{"compound": "gaseous S(OH)(OtBu)⁻", "system": "doublet, rearranged, anion of: (tert-butoxo)(hydroxo)sulfur", "method": "ωB97X-D3(BJ)", "S Hirshfeld charge [e]": -0.35, "unpaired spin population on sulfur from Hirshfeld analysis": 0.63}